Computed values

Within r2SCAN+rVV10 with HSE06 band edges, a Bi(0001)/orthorhombic perovskite-type LaScO$_{3}$(001) stack is found to have a Φ$_{Bn}$ of 3.07 eV.
a BP(100)/Sc$_{2}$O$_{3}$(100) stack was studied in r2SCAN+rVV10 with HSE06 band edges, where its ΔE$_{v}$ (BP relative to Sc$_{2}$O$_{3}$) equals 3.30 eV and its ΔE$_{c}$ (BP relative to Sc$_{2}$O$_{3}$) equals -0.43 eV.
a-ZrO$_{2}$ on an In$_{2}$AsP substrate was studied in r2SCAN with hybrid band edges (remark: a learned potential made the glass; this method failed its lab check), where its electron injection barrier equals 2.43 eV and its hole injection barrier equals 2.275 eV.
the WIr/SiGe(110) interface was studied in r2SCAN with HSE06 band edges (remark: this method failed its lab check), where its Φ$_{Bn}$ equals 0.71 eV and its Φ$_{Bp}$ equals 0.32 eV.
Within a dielectric-dependent hybrid with spin–orbit coupling, KNbO3/LaGa0.5Sc0.5O3 on SrTiO3(001) is found to have a ΔE$_{v}$ (KNbO$_{3}$ relative to LaGa$_{0.5}$Sc$_{0.5}$O$_{3}$) of -0.017 eV, a calculated band gap of KNbO$_{3}$ of 2.983 eV and a calculated band gap of LaGa$_{0.5}$Sc$_{0.5}$O$_{3}$ of 6.711 eV.
α-W(110) covered by LaOF(101) was studied in r2SCAN+rVV10 (remark: this method missed its lab check), where its zero-frequency relative permittivity of the film's bulk crystal in the out-of-plane direction equals 13.5 and its bulk ε$_{∞}$ of the film material along the surface normal equals 3.42.
FeCo(110)/Ba$_{2}$CaWO$_{6}$(112) was studied in r2SCAN+rVV10 with HSE06 band edges (remark: this method failed a lab check: a barrier's change between two metals on one substrate), where its Φ$_{Bn}$ equals 0.91 eV and its Φ$_{Bp}$ equals 3.34 eV.
Within r2SCAN+rVV10, Nb(110) covered by Lu$_{2}$O$_{3}$(110) (remark: carriers leaked into the film; an idealized interface; this method failed its lab check) is found to have a relaxed-ion inverse interface capacitance of -0.3 m²/F and a ΔEOT in the static (relaxed-ion) limit of -0.1 Å.
GaN/In0.1875Al0.4375Ga0.375N on GaN(0001) was studied in HSE06 with spin–orbit coupling (remark: this method failed a lab check: barrier for holes), where its ΔE$_{v}$ (GaN relative to In$_{0.1875}$Al$_{0.4375}$Ga$_{0.375}$N) equals 0.076 eV.
Within r2SCAN+rVV10 with HSE06 band edges, P3121 Se(10-10) on P63/mmc LiNbO2(0001) is found to have a ΔE$_{v}$ (Se relative to LiNbO$_{2}$) of -0.78 eV and a ΔE$_{c}$ (Se relative to LiNbO$_{2}$) of -1.57 eV.
CoY on amorphous HfO2 was studied in r2SCAN (remark: a learned potential made the glass; this method failed a lab check: effective work function on HfO₂), where its effective work function of the metal on the dielectric equals 3.390 eV.
a-Be$_{0.8}$La$_{0.2}$O$_{0.67}$N$_{0.29}$ on a 4H-SiC substrate was studied in r2SCAN with hybrid band edges (remark: a learned potential made the glass), where its hole injection barrier equals 1.179 eV.
Within r2SCAN+rVV10, an InGaP$_{2}$(100) [zincblende (110)]/AlInAs$_{2}$(100) [zincblende (110)] stack (remark: not checked against measurements) is found to have a ΔE$_{v}$ (InGaP$_{2}$ relative to AlInAs$_{2}$) of -0.21 eV and a ΔE$_{c}$ (InGaP$_{2}$ relative to AlInAs$_{2}$) of 0.04 eV.
Within HSE06, I-42d MgGeAs2(110) on I-42d MgGeP2(110) (remark: not checked against measurements) is found to have a ΔE$_{v}$ (MgGeAs$_{2}$ relative to MgGeP$_{2}$) of 0.46 eV and a ΔE$_{c}$ (MgGeAs$_{2}$ relative to MgGeP$_{2}$) of -0.09 eV.
a TlBr(110)/SnO$_{2}$(110) stack was studied in r2SCAN+rVV10 with HSE06 band edges, where its ΔE$_{v}$ (TlBr relative to SnO$_{2}$) equals 1.77 eV and its ΔE$_{c}$ (TlBr relative to SnO$_{2}$) equals 0.77 eV.
Within r2SCAN+rVV10, a Mg(0001)/Ti-terminated 211 MAX-type Ti$_{2}$AlN(0001) stack is found to have a work of separation of 2.67 J m-2, a metal–substrate work of adhesion W$_{a}$ (not exceeding 2σ_metal) of 1.33 J m-2, a wetting angle θ of 0 ° and an interfacial distance of 2.56 Å.
Within r2SCAN+rVV10, CoSi$_{2}$(110) covered by monoclinic HfZrO$_{4}$(10-2) (remark: an idealized interface; this method failed its lab check) is found to have a reciprocal of the frozen-ion interface capacitance per unit area of 1.6 m²/F and a clamped-ion EOT penalty of 0.5 Å.
Within r2SCAN, Mo2N on ZnO(0001) is found to have an interfacial energy of 0.42 J m-2.
Ag(111) on LiCl(001) (rock salt structure) was studied in r2SCAN+rVV10 (remark: this method failed a lab check: a work of adhesion's change between two substrates), where its work of separation equals 0.37 J m-2, its metal–substrate work of adhesion W$_{a}$ (not exceeding 2σ_metal) equals 0.37 J m-2 and its wetting angle θ equals 135 °.
Within r2SCAN+rVV10, a La(001)/anti-CdI2-type Nb$_{2}$C(01−12) stack is found to have a work of separation of 2.74 J m-2, a metal–substrate work of adhesion W$_{a}$ (not exceeding 2σ_metal) of 1.68 J m-2, a wetting angle θ of 0 ° and an interfacial distance of 2.01 Å.
the Ni$_{3}$Ge/H-terminated diamond(110) interface was studied in r2SCAN, where its interfacial energy equals 0.71 J m-2.
polar orthorhombic ZrO$_{2}$(110) covered by Y$_{2}$O$_{3}$(110) was studied in r2SCAN+rVV10, where its work of separation equals 3.18 J m-2, its d$_{min}$ (film–substrate) equals 2.09 Å and its interfacial dipole energy equals -1.21 eV.
P-3m1 La2O2S(0001) on Fdd2 TiP2S6(110) was studied in r2SCAN+rVV10 with HSE06 band edges, where its ΔE$_{v}$ (La$_{2}$O$_{2}$S relative to TiP$_{2}$S$_{6}$) equals 0.60 eV and its ΔE$_{c}$ (La$_{2}$O$_{2}$S relative to TiP$_{2}$S$_{6}$) equals 2.36 eV.
Within dielectric-dependent PBE0, a-Si$_{0.7}$Lu$_{0.3}$O$_{1.85}$ on a 4H-SiC substrate (remark: a learned potential made the glass) is found to have a calculated E$_{g}$ of the dielectric of 7.935 eV.
P4/nmm SrTiN2(001) on F-43m InP(100) was studied in r2SCAN+rVV10 with HSE06 band edges, where its ΔE$_{v}$ (SrTiN$_{2}$ relative to InP) equals 0.93 eV and its ΔE$_{c}$ (SrTiN$_{2}$ relative to InP) equals 1.47 eV.
Within r2SCAN, LaSn3 on H-terminated diamond(110) is found to have an interfacial energy of -0.23 J m-2.
Within a dielectric-dependent hybrid with spin–orbit coupling, PbZr0.5Sn0.5O3/CaHfO3 on PrScO3(001) (remark: this method failed a lab check: barrier for electrons) is found to have a ΔE$_{c}$ (CaHfO$_{3}$ relative to PbZr$_{0.5}$Sn$_{0.5}$O$_{3}$) of 2.521 eV.
SiGe(110) covered by LaAsTe(100) was studied in r2SCAN+rVV10, where its work of separation equals 0.78 J m-2, its d$_{min}$ (film–substrate) equals 2.63 Å and its interfacial dipole energy equals -2.51 eV.
Within r2SCAN, Sn in place of Si at the interface of NiSi2(111) on Si(111), type A (1.95×10¹⁴ per cm²) (remark: an idealized interface; this method failed its lab check) is found to have an energy change on moving the impurity from bulk silicon to the interface of -0.17 eV, a bulk-to-interface segregation energy ΔE$_{seg}$ (NiSi$_{2}$ bulk reference) of -0.74 eV, a ΔE for impurity transfer (bulk Si → bulk NiSi$_{2}$) of 0.57 eV and a change in n-type Schottky barrier height (doped − undoped) of -0.10 eV.
Within r2SCAN, crystalline Hf$_{3}$Zr on top of a-Al$_{2}$O$_{3}$, with 7 interfacial O atoms per nm² (remark: a learned potential made the glass; this method failed its lab check) is found to have an effective work function of the metal on the dielectric of 3.398 eV.
the ErSi/Si(100) interface, with segregated Al was studied in r2SCAN, where its interfacial energy equals 0.97 J m-2.
Within r2SCAN+rVV10, a Pt(111)/Fe2P-type Pd$_{2}$Si(10−11) stack (remark: this method failed its lab check) is found to have a work of separation of 3.29 J m-2, a metal–substrate work of adhesion W$_{a}$ (not exceeding 2σ_metal) of 3.29 J m-2 and a wetting angle θ of 55 °.